Calculated properties

crystal, symmetry, theory, result
rubidium calcium lead bromide Rb3Ca2PbBr9, No. 164, r2SCAN+rVV10, electric field gradient (EFG) V_zz at calcium nuclei 0.061 ×10²¹ V/m²; (V_xx − V_yy)/V_zz at the Ca site 0.00; size of the Ca NMR quadrupolar coupling C_Q 0.060 MHz; highest-frequency Ca NQR line 0.013 MHz; electric field gradient (EFG) V_zz at lead nuclei -0.74 ×10²¹ V/m²; (V_xx − V_yy)/V_zz at the Pb site 0.00
cadmium beryllium telluride CdBeTe2, No. 122, r2SCAN+rVV10, electric field gradient (EFG) V_zz at cadmium nuclei 3.64 ×10²¹ V/m²; (V_xx − V_yy)/V_zz at the Cd site 0.00; electric field gradient (EFG) V_zz at beryllium nuclei -0.029 ×10²¹ V/m²; (V_xx − V_yy)/V_zz at the Be site 0.00; size of the Be NMR quadrupolar coupling C_Q 0.038 MHz; highest-frequency Be NQR line 0.019 MHz
intermetallic La3Mg4Sn4, No. 71, r²SCAN, electric field gradient (EFG) V_zz at magnesium nuclei -0.72 ×10²¹ V/m²; (V_xx − V_yy)/V_zz at the Mg site 0.10; size of the Mg NMR quadrupolar coupling C_Q 3.46 MHz; highest-frequency Mg NQR line 1.04 MHz
PdTeICl, No. 2, r2SCAN+rVV10, electric field gradient (EFG) V_zz at tellurium nuclei 58.9 ×10²¹ V/m²; (V_xx − V_yy)/V_zz at the Te site 0.26; electric field gradient (EFG) V_zz at iodine nuclei -26.5 ×10²¹ V/m²; (V_xx − V_yy)/V_zz at the I site 0.52; size of the I NMR quadrupolar coupling C_Q 441 MHz; highest-frequency I NQR line 126 MHz
europium gallium bromide EuGa2Br8, No. 12, r2SCAN+rVV10, electric field gradient (EFG) V_zz at europium nuclei 7.77 ×10²¹ V/m²; (V_xx − V_yy)/V_zz at the Eu site 0.94; size of the Eu NMR quadrupolar coupling C_Q 170 MHz; highest-frequency Eu NQR line 45.3 MHz; electric field gradient (EFG) V_zz at gallium nuclei -3.68 ×10²¹ V/m²; (V_xx − V_yy)/V_zz at the Ga site 0.21
magnesium manganese sulfide MgMnS2, No. 160, r²SCAN, electric field gradient (EFG) V_zz at magnesium nuclei 0.159 ×10²¹ V/m²; (V_xx − V_yy)/V_zz at the Mg site 0.16; size of the Mg NMR quadrupolar coupling C_Q 0.766 MHz; highest-frequency Mg NQR line 0.229 MHz; electric field gradient (EFG) V_zz at manganese nuclei -0.42 ×10²¹ V/m²; (V_xx − V_yy)/V_zz at the Mn site 0.77
intermetallic La5RhGa2, No. 55, r²SCAN, electric field gradient (EFG) V_zz at rhodium nuclei 16.2 ×10²¹ V/m²; (V_xx − V_yy)/V_zz at the Rh site 0.47; electric field gradient (EFG) V_zz at gallium nuclei 2.27 ×10²¹ V/m²; (V_xx − V_yy)/V_zz at the Ga site 0.58; size of the Ga NMR quadrupolar coupling C_Q 9.37 MHz; highest-frequency Ga NQR line 4.94 MHz
Sc6NiAl2, P-62m, r²SCAN, electric field gradient (EFG) V_zz at nickel nuclei 8.15 ×10²¹ V/m²; (V_xx − V_yy)/V_zz at the Ni site 0.00; size of the Ni NMR quadrupolar coupling C_Q 31.9 MHz; highest-frequency Ni NQR line 16.0 MHz; electric field gradient (EFG) V_zz at aluminum nuclei 3.30 ×10²¹ V/m²; (V_xx − V_yy)/V_zz at the Al site 0.00